Computed values

| compound | system | theory | remark | result |
|---|---|---|---|---|
| InGaZnO4 (amorphous, low density, 4.75 g/cm³) | O atom (neighbours Ga at 1.85 Å (which has 4 O), Ga at 1.89 Å (3 O), In at 2.21 Å (5 O), In at 2.58 Å (5 O); 3.02 Å from the defect) at interstitial H (charge -1; as H on metal; nearest metals Ga at 1.5 Å, Ga at 3.2 Å and In at 4.0 Å) | HSE06 on r2SCAN geometries | such values missed their lab check; a learned potential made the glass; usually not the lowest form at this charge; the sign means little, as η is near 1 | quadrupole coupling C_Q of ¹⁷O -3.41 MHz; field-gradient asymmetry η 0.94 |
| HfO2(-111) (monoclinic, hydroxylated, 2.3 terminal OH nm⁻² + 2.3 bridging OH nm⁻²) | C atom (bonded to 2 C and S) of intact adsorbed PhSH, 0.76 nm⁻² coverage | r2SCAN+rVV10 | - | bond length C-C 1.39 Å; bond length C-S 1.77 Å; height above the adsorbate-free surface's top heavy atom 1.6 Å |
| alpha-germanium | N_Ge–Si_Ge pair, at the measured lattice, charge +1, C3v symmetry, local vibrational mode: the 4th highest of 4, shared by the defect's N and Si | r²SCAN | - | share of the mode's kinetic energy (on a Ge 2.48 Å from the defect's Si, the 3rd highest in share of 3 such) 0.04; share of the mode's kinetic energy (on a Ge 2.20 Å from the defect's N, the 3rd highest in share of 3 such) 0.04; angle of the motion from a ⟨111⟩ direction (for the defect's Si) 3 degrees |
| amorphous SiO2 with 4.1 OH per 100 Å² of surface | tricarbonyl(trimethylenemethane)ruthenium adsorbed on a full inhibitor layer of (tert-butyl)(dimethylamino)dimethylsilane (bound by SiMe2(tBu)(NMe2) + H* → SiC6H15* + C2H7N; 2.1 per nm²), less one molecule per cell,, 1.45 nm² periodic slab model | ωB97M-V//r2SCAN+rVV10 | not checked against measurements; one patch of a glass that a learned potential made; the slab has a lower form | molecular adsorption energy (negative if bound) -0.75 eV |